First-principles data

The (210) facet of orthorhombic P2Ti (space group Pnma, No. 62) was studied in PET-MAD (on structures that it relaxed, not DFT), where its activation energy for dissociative chemisorption of H2O(g) (ML potential energies and geometries) equals 0.00 eV and its energy barrier for H2O(ads) dissociation from a machine learning force field (MLFF), with structures optimised by the same model equals 0.57 eV.